First-principles data

1. RbLiTa2O6 (P4/mmm): PBEsol formation energy -2.66 eV per atom
2. ReMnPt4Ga2 (R-3m): PET-OMat-S (machine-learned potential) formation energy -0.15 eV per atom
3. Na2KAlF6 (Fm-3m): PBE formation energy -2.98 eV per atom
4. TiSi2C3 (P63mc): PET-MAD-S 1.6 (machine-learned potential) formation energy -0.26 eV per atom
5. LiNbS3 (R3c): PBEsol (remark: doubtful: it includes the strain energy of another functional's geometry) formation energy -0.96 eV per atom
6. VCr2 (P-3m1): RPBE (remark: doubtful: it includes the strain energy of another functional's geometry) formation energy 0.36 eV per atom
7. Pb2AlNbO6 (P4/mmm): LAK formation energy -2.41 eV per atom
8. TaSi3C4 (P3m1): r2SCAN+rVV10 (remark: doubtful: it includes the strain energy of another functional's geometry) formation energy -0.21 eV per atom
9. In3Ag5O4 (C2/m): PBEsol formation energy -0.22 eV per atom
10. cubic antiperovskite Mn3ZnC: MACE-MPA-0 (machine-learned potential) formation energy -0.07 eV per atom
11. Ru3Pt (Pmm2): PET-OMAD-S (machine-learned potential) formation energy 0.06 eV per atom
12. Mg3CdCo2Te6 (Pm): PBE formation energy -0.37 eV per atom
13. zinc telluride (Cmcm): PBEsol formation energy -0.14 eV per atom [experiment: ZnTe (zincblende, F-43m): formation enthalpy -120.5 kJ/mol (298 K)]
14. TiSiO4 (R3m): r2SCAN formation energy -3.08 eV per atom
15. InAlSbAs (Pmm2): PBE formation energy -0.22 eV per atom
16. ordered MnSn0.5Si0.5 (P-6m2): revTPSS (remark: doubtful: it includes the strain energy of another functional's geometry) formation energy -0.12 eV per atom
17. Ag2Cu2PI (P4mm): LDA formation energy 0.01 eV per atom
18. ordered Sn0.5Ge0.25Si0.25 (Pmm2): PBEsol (remark: doubtful: it includes the strain energy of another functional's geometry) formation energy 0.12 eV per atom
19. Hf3Al3C5 (P63/mmc): PBEsol formation energy -0.61 eV per atom
20. InBNP (P3m1): PET-MAD-S 1.6 (machine-learned potential) (remark: doubtful: it includes the strain energy of another functional's geometry) formation energy -0.05 eV per atom
21. NbIn7 (Im-3m): PBE formation energy 0.21 eV per atom
22. VMoSe3Te (P3m1): rev-vdW-DF2 formation energy -0.58 eV per atom
23. WPt3 (I4/mmm): SevenNet-l3i5 (machine-learned potential) formation energy -0.27 eV per atom
24. HfVN2 (P4/mmm): PBEsol formation energy -1.51 eV per atom
25. AuCuO (Cmme): LDA formation energy -0.29 eV per atom
26. Sr5MoV4O15 (C2/m): PBE+U formation energy -2.87 eV per atom
27. Pb2SbNbTe6 (P-3m1): PBEsol formation energy 0.02 eV per atom
28. Sc2InAl2N5 (C2/m): PBE (remark: doubtful: it includes the strain energy of another functional's geometry) formation energy -1.26 eV per atom
29. AgAsS2 (R-3m): PBE+D3(BJ) formation energy -0.18 eV per atom
30. Ni2CuSn (F-43m): LDA (remark: doubtful: it includes the strain energy of another functional's geometry) formation energy -0.05 eV per atom
31. Sc2SiGeO7 (Cm): MACE-MPA-0+D3(BJ) (machine-learned potential) formation energy -3.08 eV per atom
32. IrCu (P4/mmm): PBE formation energy 0.28 eV per atom